orthorhombic TiNi2 (Cmcm, no. 63); GGA-PBEsol; density of states within about 0.4 eV of the Fermi level: 0.848 states/eV per atom; shear modulus (Hill average): 62.05 GPa; Young's modulus (Hill average): 168.2 GPa; highest zone-centre vibration of the computed cell: 287.4 cm⁻¹; Poisson's ratio (Hill average): 0.355; longitudinal speed of sound in a polycrystal: 6.003 km/s
rhombohedral MoB3 (R-3m, no. 166); r²SCAN; lowest optical phonon at the zone centre (negative if imaginary): 244.8 cm⁻¹
rhombohedral CdZn4SeTe4 (R3m, no. 160); GGA-PBEsol; bulk modulus: 50 GPa
trigonal BGaAlP3 (P3m1, no. 156); r²SCAN; volume: 17 Å³ per atom